Calculated properties

[DFT-r2SCAN] V2Co2Rh (space group P4/mbm): interband ε2 (0.5 eV) = 75, interband ε2 (0.75 eV) = 55, interband ε2 (1 eV) = 46, interband ε2 (1.25 eV) = 42, interband ε2 (1.5 eV) = 41, interband ε2 (2 eV) = 46
[DFT-r2SCAN] Pd2CuBi (space group P4/mmm, tetragonal): interband ε2 (0.5 eV) = 58, interband ε2 (0.75 eV) = 53, interband ε2 (1 eV) = 40, interband ε2 (1.25 eV) = 39, interband ε2 (1.5 eV) = 31, interband ε2 (2 eV) = 20